Simulation summary

At the r²SCAN level, the (10-10) surface of Li4BaBi2 (R-3m) (7.0 Å film) (remark: doubtful: the cells may differ in a second way, such as a distortion that only some of them made, so their differences needn't come from the stated change) shows an electron affinity of 2.8 eV.
According to rVV10, a 2D sheet of Sb$_6$S$_2$Se$_2$Te$_5$ (C2/m) (layer count 1) has an electron affinity of 4.7 eV.
According to r²SCAN, the point defect $\mathrm{Vac_{S}}^{×}$ in a sheet of germanium monosulfide (cell size N$_{atoms}$ = 32) (remark: doubtful) has an electron affinity of 4.5 eV.
At the HSE06 level, the ordered GaP$_{0.2}$As$_{0.6}$Sb$_{0.2}$(0 1 0) surface (Imm2) (thickness t = 8.1 Å) shows an electron affinity of 3.8 eV.
According to LDA, the (110) surface of LiScPdSn (F-43m) (4.6 Å film) has an electron affinity of 2.5 eV.
According to HSE06, the YCaO$_2$Cl(0 1 0) surface (C2/m) (thickness t = 7.9 Å) has an electron affinity of 1.3 eV.
At the MS-B86bl level, the ordered GaP$_{0.5}$Sb$_{0.5}$(0 1 0) surface (Cm) (thickness t = 10.2 Å) shows an electron affinity of 4.0 eV.
According to HSE06, the (001) surface of TaIrO4 (C2/m) (12.7 Å film) has an electron affinity of 3.1 eV.
At the GGA-PBEsol level, the zirconium(IV) nitride(11-20) surface (R-3m) (thickness t = 3.4 Å) shows an electron affinity of 3.1 eV.
According to GGA-PBEsol, the Ti$_2$GeO$_6$(1 1 0) surface (C2/c) (thickness t = 7.7 Å) has an electron affinity of 4.4 eV.
According to GGA-PBEsol, the point defect $\mathrm{As_{S}}$ in a sheet of SnSSe (1 out of 12) has an electron affinity of 6.0 eV.
At the HSE06@PBE level, the magnesium sulfide(10-10) surface (P6$_3$mc) (thickness t = 10.4 Å) shows an electron affinity of 3.5 eV.